* MgMnO8W2 (space group P2, no. 3), superlattice period 1 + 1: hybrid DFT (HSE06) (remark: not the ground state) mean distance from Mg to its 6 nearest neighbours 2.123 Å, mean distance from Mn to its 6 nearest neighbours 2.167 Å
* magnesium sesquicarbide (Mg2C3) (space group C2/m, no. 12): DFT (r2SCAN) mean distance from Mg to its 6 nearest neighbours 2.349 Å